With r2SCAN shifted to the HSE06 gap, we obtain for Sc4Zr3O12 [P1] a RI at 589 nm (vibration direction 59° from a) of 2.07, a 589 nm refractive index for polarization 35° off the c-axis of 2.10 and a RI at 589 nm (vibration direction 32° from a) of 2.11.
Calculations on NaLa4AuO8 [Cmmm] with r2SCAN shifted to the HSE06 gap yield a refractive index n along [100] at λ = 589 nm of 2.14, a refractive index for 589 nm light polarised parallel to the b-axis of 2.00 and a nc(589 nm) of 2.14.
Calculations on NaAgMnBr6 [P312] with r2SCAN+U+rVV10 shifted to the HSE06 gap yield a RI at 589 nm (polarization ⊥ c) of 2.17 and a nc(589 nm) of 2.01.
Calculations on K3TaPo2Se2 [Fmm2] with r2SCAN shifted to the HSE06 gap+SOC yield a refractive index n along [100] at λ = 589 nm of 2.57, a refractive index for 589 nm light polarised parallel to the b-axis of 2.87 and a nc(589 nm) of 2.75.
With r2SCAN+rVV10 shifted to the HSE06 gap, we obtain for Ca5GeSb2 [Pnma] a refractive index n along [100] at λ = 589 nm of 4.10, a refractive index for 589 nm light polarised parallel to the b-axis of 4.11 and a nc(589 nm) of 4.44.
Calculations on CsTlSnSe3 [C2/m] with r2SCAN+rVV10 shifted to the HSE06 gap yield a refractive index for 589 nm light polarised parallel to the b-axis of 2.58, a nc(589 nm) of 2.73 and a refractive index along a* (λ = 589 nm) of 2.92.
With r2SCAN+U shifted to the HSE06 gap, we obtain for PbFeF5 [C2/c] a 589 nm refractive index for polarization 12° off the c-axis of 1.66, a refractive index for 589 nm light polarised parallel to the b-axis of 1.68 and a RI at 589 nm (vibration direction 33° from a) of 1.72.
With r2SCAN shifted to the HSE06 gap+SOC, we obtain for BiAsSe3 [R3m] a RI at 589 nm (polarization ⊥ c) of 5.80 and a nc(589 nm) of 6.23.
With r2SCAN shifted to the HSE06 gap, we obtain for La3MnWO6S3 [P63/m] a RI at 589 nm (polarization ⊥ c) of 2.58 and a nc(589 nm) of 3.28.
Calculations on CsGaH2 [Pnma] with r2SCAN shifted to the HSE06 gap yield a refractive index n along [100] at λ = 589 nm of 2.08, a refractive index for 589 nm light polarised parallel to the b-axis of 4.52 and a nc(589 nm) of 2.06.
With r2SCAN+rVV10 shifted to the HSE06 gap, we obtain for PbBiS2Br [P21/m] a 589 nm index of refraction with vibration direction approximately normal to (100) of 2.78, a 589 nm refractive index for polarization 3° off the c-axis of 3.12 and a refractive index for 589 nm light polarised parallel to the b-axis of 3.44.
With r2SCAN+rVV10 shifted to the HSE06 gap, we obtain for CuC2O2N2H10Cl2 [P-1] a RI at 589 nm (vibration direction 44° from a) of 1.65, a 589 nm refractive index for polarization 28° off the c-axis of 1.72 and a RI at 589 nm (vibration direction 46° from a) of 1.82.
With r2SCAN+U shifted to the HSE06 gap, we obtain for CaLa2CoO6 [P-1] a n(589 nm) at 35° from the b axis of 2.34, a 589 nm refractive index for polarization 55° off the c-axis of 2.40 and a 589 nm refractive index for polarization 47° off the c-axis of 2.40.
With r2SCAN+rVV10 shifted to the HSE06 gap, we obtain for Na2PaSe3 [C2/m] a n(589 nm, E ⊥ ab) of 2.27, a refractive index for 589 nm light polarised parallel to the b-axis of 2.39 and a refractive index n along [100] at λ = 589 nm of 2.40.
Calculations on SrNi4O8 [R-3m] with r2SCAN+U shifted to the HSE06 gap yield a RI at 589 nm (polarization ⊥ c) of 2.94 and a nc(589 nm) of 2.27.
Calculations on C10H26Co3N4O20P4 [P-1] with r2SCAN+U+rVV10 shifted to the HSE06 gap yield a 589 nm refractive index for polarization 44° off the c-axis of 1.63, a RI at 589 nm (vibration direction 42° from a) of 1.71 and a n(589 nm) at 42° from the b axis of 1.74.
Calculations on Dy2CdGe4O12 [P-1] with r2SCAN shifted to the HSE06 gap yield a RI at 589 nm (vibration direction 34° from a) of 1.77, a 589 nm refractive index for polarization 15° off the c-axis of 1.80 and a n(589 nm) at 48° from the b axis of 1.81.
Calculations on BaAg2CrS4 [I222] with r2SCAN shifted to the HSE06 gap yield a refractive index n along [100] at λ = 589 nm of 2.86, a refractive index for 589 nm light polarised parallel to the b-axis of 2.61 and a nc(589 nm) of 2.68.
With r2SCAN shifted to the HSE06 gap, we obtain for SrOsO3 [C2/m] a n(589 nm) at 4° from the b axis of 2.33, a RI at 589 nm (vibration direction 31° from a) of 2.63 and a 589 nm refractive index for polarization 44° off the c-axis of 3.03.
With r2SCAN+rVV10 shifted to the HSE06 gap, we obtain for K2NaAgSe2 [Ibam] a refractive index n along [100] at λ = 589 nm of 2.31, a refractive index for 589 nm light polarised parallel to the b-axis of 2.31 and a nc(589 nm) of 2.35.
With r2SCAN shifted to the HSE06 gap, we obtain for PbRuF6 [P-1] a RI at 589 nm (vibration direction 27° from a) of 1.74, a 589 nm refractive index for polarization 30° off the c-axis of 1.83 and a n(589 nm) at 33° from the b axis of 1.91.
With r2SCAN+U shifted to the HSE06 gap, we obtain for Cu2Cr2O7 [Fdd2] a refractive index n along [100] at λ = 589 nm of 3.51, a refractive index for 589 nm light polarised parallel to the b-axis of 3.51 and a nc(589 nm) of 3.66.
With r2SCAN shifted to the HSE06 gap, we obtain for HoSeF [Pnma] a refractive index n along [100] at λ = 589 nm of 2.44, a refractive index for 589 nm light polarised parallel to the b-axis of 2.28 and a nc(589 nm) of 2.34.
Calculations on Li6OF4 [Cmcm] with r2SCAN shifted to the HSE06 gap yield a refractive index n along [100] at λ = 589 nm of 1.44, a refractive index for 589 nm light polarised parallel to the b-axis of 1.47 and a nc(589 nm) of 1.47.
With r2SCAN shifted to the HSE06 gap, we obtain for Ca2MnN2 [C2/m] a refractive index for 589 nm light polarised parallel to the b-axis of 1.93, a 589 nm refractive index for polarization 13° off the c-axis of 2.97 and a RI at 589 nm (vibration direction 41° from a) of 3.54.
With r2SCAN shifted to the HSE06 gap, we obtain for K2TeF7 [C2/c] a 589 nm index of refraction with vibration direction approximately normal to (100) of 1.33, a 589 nm refractive index for polarization 6° off the c-axis of 1.39 and a refractive index for 589 nm light polarised parallel to the b-axis of 1.43.
Calculations on EuAsO2I [P21/m] with r2SCAN shifted to the HSE06 gap yield a 589 nm refractive index for polarization 6° off the c-axis of 2.20, a 589 nm index of refraction with vibration direction approximately normal to (100) of 2.29 and a refractive index for 589 nm light polarised parallel to the b-axis of 2.38.
Calculations on CsIn4Br5 [I4/mmm] with r2SCAN+rVV10 shifted to the HSE06 gap yield a RI at 589 nm (polarization ⊥ c) of 2.49 and a nc(589 nm) of 2.43.
Calculations on Li2TlF5 [Cmcm] with r2SCAN shifted to the HSE06 gap yield a refractive index n along [100] at λ = 589 nm of 1.48, a refractive index for 589 nm light polarised parallel to the b-axis of 1.50 and a nc(589 nm) of 1.56.
Calculations on TaWTeSe3 [Pm] with r2SCAN+rVV10 shifted to the HSE06 gap yield an index of refraction at 589 nm almost perpendicular to the ab-plane of 3.05, a RI at 589 nm (vibration direction 5° from a) of 3.58 and a refractive index for 589 nm light polarised parallel to the b-axis of 3.95.
Calculations on Ag2ZrBr6 [R-3] with r2SCAN+rVV10 shifted to the HSE06 gap yield a RI at 589 nm (polarization ⊥ c) of 2.28 and a nc(589 nm) of 2.18.
With r2SCAN+U shifted to the HSE06 gap, we obtain for K3CuNi2F9 [C2/m] a RI at 589 nm (vibration direction 35° from a) of 1.48, a refractive index for 589 nm light polarised parallel to the b-axis of 1.52 and a 589 nm refractive index for polarization 37° off the c-axis of 1.52.